First-principles data

## Nd₄B₄O₁₁F₂ in C2/c, No. 15
r2SCAN meta-GGA results
modulus of rigidity (G): 73.0 GPa
Young's modulus E: 189 GPa
Poisson's ratio ν: 0.29
mass density: 6.07 g/cm³
bulk modulus B: 151 GPa
universal anisotropy factor A_U: 0.14

## TlWBr₃Cl₃ in Cm, No. 8
r2SCAN+U+rVV10 results
E(VB) − E(VB−1) in the spin channel of the valence-band maximum: 0.47 eV